the (112̄0) As₄Ga₄InSb surface (No. 160) (t_film = 4.1 Å) was studied in PET-OMat-S+D3(BJ) (machine-learned potential), where its surface formation energy equals 0.60 J m-2. Within GGA-PBEsol, the (101̄0) hexagonal diplatinum silicide surface (t_film = 5.6 Å) is found to have a surface formation energy of 1.86 J m-2. Within AM05, the (111) surface plane of tungsten (W) (t_film = 15.6 Å) (remark: doubtful: it includes the strain energy of another functional's geometry) is found to have a surface formation energy of 3.86 J m-2. Experiment gives W (Im-3m) a mean surface energy of 2.8 J/m² (crystal-vapor). Within optB88-vdW, the (100) surface plane of tellurium (Te) (No. 65) (t_film = 9.0 Å) is found to have a surface formation energy of 0.43 J m-2. The (11-20) surface of Cu2CdSn (P-6m2) (8.4 Å film) was studied in MACE-MPA-0 (machine-learned potential), where its surface formation energy equals 0.68 J m-2. Within vdW-DF-C09, the (100) Cs₂FI surface (No. 127) (t_film = 17.4 Å) is found to have a surface formation energy of 0.25 J m-2. The (100) surface of Ti3Pt2NiGe3 (I-4m2) (6.2 Å film) was studied in r²SCAN (remark: doubtful: it includes the strain energy of another functional's geometry), where its surface formation energy equals 2.16 J m-2. Within GGA-PBEsol, the (11-20) surface of RbLuOS (R3m) (5.5 Å film) (remark: doubtful: it includes the strain energy of another functional's geometry) is found to have a surface formation energy of 0.67 J m-2. Within PET-MAD-S 1.6 (machine-learned potential), the (001) surface plane of tantalum digermanide (TaGe₂) (No. 70) (t_film = 4.4 Å) is found to have a surface formation energy of 1.64 J m-2. the (111) fluorite-type cobalt disilicide surface (t_film = 6.2 Å) was studied in LDA (remark: doubtful: it includes the strain energy of another functional's geometry), where its surface formation energy equals 1.71 J m-2. Within PET-OMat-S (machine-learned potential), the (010) C₃Mo₂W surface (No. 8) (t_film = 7.2 Å) is found to have a surface formation energy of 3.52 J m-2. the (0001) corundum-type indium oxide surface (t_film = 7.2 Å) was studied in GGA-PBE (remark: doubtful: it includes the strain energy of another functional's geometry), where its surface formation energy equals 1.14 J m-2. the (010) CoFeNi surface (No. 44) (t_film = 7.0 Å) was studied in MACE-MPA-0 (machine-learned potential), where its surface formation energy equals 2.46 J m-2. the (001) B1 lead telluride surface (t_film = 12.9 Å) was studied in LAK (remark: doubtful: it includes the strain energy of another functional's geometry), where its surface formation energy equals 0.15 J m-2. Within GGA-PBEsol, the (010) surface of Zr3CN2 (Immm) (9.3 Å film) (remark: doubtful: it includes the strain energy of another functional's geometry) is found to have a surface formation energy of 1.64 J m-2. The (110) surface of CuAl3 (P4/mmm) (7.9 Å film) was studied in SevenNet-0 (machine-learned potential), where its surface formation energy equals 0.68 J m-2.